DFT results

* gas-phase ligand exchange between WH3Br2 and AlH3 to form WH4Br and AlH2Br: ωB97X-D3(BJ) length of the newly formed W–H bond in the first product 1.68 angstrom, Mayer bond order (MBO) of the newly formed W–H bond in the first product 0.95, Hirshfeld charge of W in the first product 0.39 e, length of the new aluminum–bromine bond in the second reaction product 2.25 angstrom, Mayer bond order of the second product's new aluminum–bromine bond 1.18, q_Hirshfeld(Al) in product 2 0.49 e
* the gas-phase insertion WH2Cp2 + GeH2 → WH(GeH3)Cp2: ωB97X-D3(BJ) bond length r(W–H) (reactant 1, reacting bond) 1.70 angstrom, Mayer's bond order for the reacting tungsten-hydrogen bond in the first-listed reactant 0.90, Hirshfeld stockholder charge of the first reactant's tungsten atom 0.17 e